Calculated properties

DFT-r2SCAN predicts that Va_Sn^0 (site 1 of 6) in Sn3Ge4 in Cm (42-atom cell) (remark: doubtful: a label or description may not fit the structure that was computed) has a mean outward displacement of first-shell atoms from the defect site of -0.683 angstrom and a max. displacement of host atoms of 2.331 angstrom.
vdW-DF2 gives the La2Rh2Pd(100) surface in Immm (6.9 Å film) (remark: doubtful: it includes the strain energy of another functional's geometry) a surface energy of 0.89 J m-2.
vdW-DF-cx predicts that Sc2C in P-3m1 has a DOS near EF (about ±0.4 eV) of 0.843 states/eV per atom.
r²SCAN+SOC gives In_Cd in ordered Cd0.5Zn0.5O in Cmmm (1 in 8) an energy of substitution of -0.80 eV.
SCAN predicts that MgAl2SeS3 in Cm (remark: doubtful: it includes the strain energy of another functional's geometry) has an E_form of -1.34 eV/atom.
DFT-r2SCAN gives Y6As2Sb3Bi in P-1 a DOS near EF (about ±0.4 eV) of 0.117 states/eV per atom.
DFT-PBEsol predicts that S_I (site 4 of 4) in CsFeI4 in P2_1/c (1 in 16) (remark: not the ground state) has a total magnetization of the cell of 19 Bohr magnetons and a maximum local spin moment of 3.546 Bohr magnetons.
DFT-PBEsol predicts that W_Mo^0 in ordered TaW0.5Mo0.5 in Fm-3m (32-atom cell) has a DOS near EF (about ±0.4 eV) of 0.716 states/eV per atom.
DFT-PBEsol gives vanadium substituting for Nb in a sheet of NbOBr2 (1 in 8) an electron affinity (EA) of 4.86 eV.
DFT-r2SCAN gives a neutral Ga-on-La antisite in LaCu2GaGe in I4mm (25-atom cell, from the pure elements) a defect formation energy of 4.05 eV.
r²SCAN+rVV10 gives an ultrathin sheet of PbGe2Br6 in C2/m (1 layer) a mh* (harmonic average over directions) of 1.362 m₀.
r²SCAN+SOC gives In_Se^0 (3-fold site) in In5Se8 in I-4m2 (26-atom cell, Se-rich) (remark: doubtful: it includes the strain energy of another functional's geometry) a defect formation energy of 0.95 eV.